DFT results

BS (boron monosulfide) (Fmm2) / r²SCAN+D3(BJ) / enthalpy of formation -0.53 eV per atom
Ti3NbGe2 (I4mm) / optB88-vdW / density of electronic states g(E) within roughly 0.2 eV on either side of the Fermi level 0.787 states/eV per atom
Cu2MgBaSi2 (P-3m1) / r²SCAN / crystallographic density Dx 4.888 g/cm3 / average nearest-neighbor distance 2.638 Å / cell length a 4.188 Å / length of lattice vector c 7.715 Å / average distance from the Mg site to its 12 nearest neighbors 2.761 Å
Zn2Cd4Se3STe2 (C2) / HSE06 / crystallographic density Dx 5.417 g/cm3 / average nearest-neighbor distance 2.571 Å / cell length a 6.079 Å / length of lattice vector b 18.33 Å / length of lattice vector c 6.078 Å / β angle of the conventional unit cell 90.20 deg